crystal & symmetry & system & theory & remark & result \\
\hline
Al2 Ba1 O8 Ti2 & P-3 & (10-11) surface plane, 4.1 Å film & PBEsol & - & calculated band gap 4.1 eV \\
Cd2 Hg1 Mg3 Te6 & P3m1 & neutral Hg-site vacancy (V$_{\mathrm{Hg}}$), 48-atom cell & r2SCAN & - & mean outward shift of the defect site's first shell of neighbours -0.210 Å; largest shift of a host atom 0.231 Å \\
As2 Ba2 Pt1 & C2/m & (010) surface plane, 4.3 Å film & PBEsol & - & surface energy 0.7 J/m² \\
Al1 B8 Mg3 & P6/mmm & neutral Al-on-Mg antisite (Al$_{\mathrm{Mg}}$) (site 1 of 2), 48-atom cell & r2SCAN & - & density of states within about 0.4 eV of the Fermi level 0.160 states/eV per atom \\
ordered In$_{0.25}$Ga$_{0.75}$Sb & Pmm2 & neutral In-on-Ga antisite (In$_{\mathrm{Ga}}$) (site 1 of 2), 32-atom cell, from the pure elements & SCAN+rVV10 & doubtful: it includes the strain energy of another functional's geometry & defect formation energy 0.0 eV \\
CsH$_6$AsC$_2$Se$_2$ & C2/c & neutral Cs-site vacancy (V$_{\mathrm{Cs}}$), 48-atom cell & PBEsol & - & calculated widest gap near the Fermi level 2.320 eV; calculated gap between filled and empty levels 0.000 eV \\
Al3 Ni4 Pd1 & P4/mmm & - & HSE06 & - & density of states within about 0.4 eV of the Fermi level 0.276 states/eV per atom \\
Fe2 Pd1 & Fd-3m & neutral Fe-site vacancy (V$_{\mathrm{Fe}}$), 24-atom cell & rMS-RPBEl & - & density of states within about 0.4 eV of the Fermi level 0.643 states/eV per atom; spin polarisation near the Fermi level -45.35 %; net spin moment of the cell 44.65 μB; largest spin moment on one atom 2.935 μB \\
Al4 Ca2 Cu1 Pd1 & Amm2 & - & r2SCAN+SOC & doubtful: it includes the strain energy of another functional's geometry & energy of formation -0.5 eV per atom \\
Al1 In1 S3 & Cmc2$_1$ & - & r2SCAN+rVV10 & - & mean electron mass 0.35 electron masses \\
PtAg & Pmmn & (010) surface, 9.4 Å film & HSEsol+SOC & doubtful: the cells may differ in a second way, such as a distortion that only some of them made, so their differences needn't come from the stated change & density of states within about 0.2 eV of the Fermi level 0.419 states/eV per atom \\
Pb7 S2 Se4 Sn1 Te2 & I4/mmm & - & PBEsol & doubtful: the cell and its end members may not have kept one structure & energy of mixing from Sn4SSe2Te and Pb4SSe2Te in the P4/mmm structure 7.597 meV/atom \\